Q: What does r2SCAN+rVV10 give for C6Mo3Si2Ti (P3m1) (+0.75% uniaxial strain along [0001])?
A: The density of states within about 0.4 eV of the Fermi level is 0.415 states/eV per atom.